First-principles data

[PBE0-D3(BJ)//ωB97X-D3(BJ)] reactant-complex minimum on the gas-phase potential energy surface for the protolysis IrCl(CO)3 + HN(CH3)2 → Ir(N(CH3)2)(CO)3 + HCl, singlet spin state (remark: not checked against measurements): 298 K enthalpy referenced to the isolated reactants = -39.9 kJ/mol
[ωB97M-V//ωB97X-D3(BJ)] intermediate (IM) formed from HfF4 and SiF2 en route to the insertion product Hf(SiF3)F3 in the gas phase, singlet spin state, old bonds retained alongside the new (remark: not checked against measurements): 298 K enthalpy referenced to the isolated reactants = -89.1 kJ/mol